First-principles data

r²SCAN predicts that the (131) surface of Mn2B3 (Cmcm) (ending in B over B and MnB) has a work function of 4.82 eV. r²SCAN gives the (101) surface of ScRh4In3 (I4/mmm) (terminated by Rh over In, Rh, In, Rh and Sc) a work function of 4.62 eV. r²SCAN gives the (101) surface of NbSiSb (P4/nmm) (terminated by Sb over Si) a work function of 4.78 eV. r²SCAN gives the (001) surface of Ba8RhPtAu2 (P2/m) (terminated by a half layer of Ba over 2 Au) a work function of 2.47 eV.